First-principles data

Within r2SCAN+rVV10, AlZnMgBiTe₂ (P3m1) is found to have a ΔHf of -0.5 eV/atom.